Simulation summary

crystal; space group; functional; hole mass (harmonic mean over directions) [m_e]; shear modulus (Hill average) [GPa]; Young's modulus (Hill average) [GPa]; elastic constant C11 [GPa]; elastic constant C12 [GPa]
TlIrNbLi; F-43m; BLYP; 0.259; 33.17; 91.85; 166.3; 115.5
PbCsSb; P6₃mc; DFT-PBEsol; 0.314; 10.64; 27.09; 33.88; 15.36